First-principles data

| Formula | Symmetry | System | Theory | Remark | Result |
|---|---|---|---|---|---|
| trigonal Mn2AsBr | P3m1, No. 156 | at 3 gigapascals | rVV10 | - | lattice constant a 3.827 Å; lattice constant c 6.634 Å; density 5.223 g/cm³; mean distance to the nearest neighbour 2.474 Å; shortest distance from Mn to its first shell of neighbours 2.426 Å; longest distance from Mn to its first shell of neighbours 2.751 Å |
| trigonal InGaAlSb3 | P3m1, No. 156 | - | optB88-vdW | - | elastic constant C44 21.61 GPa; Poisson's ratio (Hill average) 0.260; Vickers hardness (empirical estimate) 3.593 GPa; longitudinal speed of sound in a polycrystal 3.870 km/s; transverse speed of sound in a polycrystal 2.205 km/s; elastic Debye temperature 228.4 K |
| SrSnO3 | P4/mbm | +1.6% biaxial strain in the (001) plane, other dimensions held | GGA-PBE | - | mean distance to the nearest neighbour 2.210 Å; shortest distance from Sr to its first shell of neighbours 2.656 Å; longest distance from Sr to its first shell of neighbours 2.918 Å |
| rhombohedral BaFe2TiO6 | R3, No. 146 | - | HSE | - | computed smallest direct gap 3.059 eV; largest spin moment on one atom 4.109 μB |
| monoclinic ZrVS4 | Pc, No. 7 | magnetic ordering: ferromagnetic | GGA-PBE | doubtful: it includes the strain energy of another functional's geometry | energy of formation -0.99 eV per atom |
| NbMoNi6 | P-6m2 | - | r²SCAN | - | density of states within about 0.2 eV of the Fermi level 0.659 states/eV per atom |
| GeBi2Te4 | - | 2D sheet, uniaxial Δa/a_0 = +2% at fixed transverse dimensions, with a the shortest lattice vector | GGA-PBE | doubtful | ionization potential 4.66 eV |
| rhombohedral ordered Mg0.5Cd0.5S | R3m, No. 160 | biaxially strained by +2% in the (0001) plane | HSE06@PBE | - | computed smallest direct gap 2.846 eV |
| orthorhombic MoFe | Cmme, No. 67 | +1% uniaxial strain parallel to [100] | LDA | - | density of states within about 0.2 eV of the Fermi level 0.789 states/eV per atom; spin polarisation near the Fermi level -3.82 %; largest spin moment on one atom 2.153 μB |
| monoclinic Sn2HfGeN4 | Cm, No. 8 | - | PET-OMAD-S (machine-learned potential) | - | volume 15.2 Å³ per atom |
| monoclinic WTeMo2O12 | Cm, No. 8 | -1.5% (001) biaxial strain, out-of-plane dimension fixed | GGA-PBEsol | - | mean electron mass 0.81 electron masses |
| trigonal AlBNP | P3m1, No. 156 | biaxially strained by -2% in the (0001) plane | GGA-PBE | - | lattice constant a 3.110 Å; lattice constant c 5.362 Å; density 3.061 g/cm³; mean distance to the nearest neighbour 1.761 Å; shortest distance from P to its first shell of neighbours 1.951 Å; longest distance from P to its first shell of neighbours 1.951 Å |
| monoclinic EuScAl8 | C2/m, No. 12 | -0.75% uniaxial strain parallel to [010] | LDA | - | lattice constant a 12.06 Å; lattice constant b 4.215 Å; lattice constant c 7.858 Å; density 3.627 g/cm³; mean distance to the nearest neighbour 2.646 Å; shortest distance from Eu to its first shell of neighbours 3.232 Å |
| PtNiSi2 | Pmn21 | -1.2% uniaxial strain along [100] | GGA-PBEsol | - | volume 13.4 Å³ per atom |
| AuAlTi2O6 | Pmm2 | - | GGA-PBEsol | - | energy of formation -2.28 eV per atom |
| ordered In0.5Ga0.5S | - | 2D sheet, biaxial strain ε_∥ = -1% | PET-MAD-S 1.6 (machine-learned potential) | - | energy relative to the unstrained cell 1.842 meV/atom; mean in-plane stress, positive in tension -1.002 N/m |